DFT results

Sr₂Ca₂Mg₂P₂BiSb (Cm) by HSE -> calculated smallest direct gap 1.407 eV
ordered CdSe₀.₅Te₀.₅ (P4/nmm) by rev-vdW-DF2 (remark: doubtful: two programs disagree under rev-vdW-DF2) -> volume 25.5 Å³ per atom
wolframite indium tantalate, shear strain of +2.25% between the [100] and [010] directions by AM05 -> energy relative to the unstrained cell 1.297 meV/atom, shear stress 1.519 GPa
BeCdZnSe3 (Imm2), -2.4% uniaxial strain along [010] by GGA-PBEsol -> energy relative to the unstrained cell 3.236 meV/atom, uniaxial stress, positive in tension -1.908 GPa